Calculations on NaSiO2(OH) (P1, triclinic) with a switching path (energies and Berry phases in r2SCAN+rVV10) yield an ideal switching field of 989.1 MV/cm.